First-principles data

Co3CuNi (space group Cm) by HSE06 (remark: doubtful: the cell isn't fully relaxed) → N(E) within ~0.4 eV of E_F 0.338 states/eV per atom, spin polarisation near the Fermi level -35.92 %, maximum local spin moment 2.221 μ_B, enthalpy of mixing ΔH_mix from the I4/m end members Co4Ni and Cu4Ni 28.35 meV/atom
Mg2PtPd intermetallic (space group Cmmm), neutral Pd-on-Pt antisite, calculated in a cell of 32 atoms by r²SCAN+SOC → N(E) within ~0.4 eV of E_F 0.238 states/eV per atom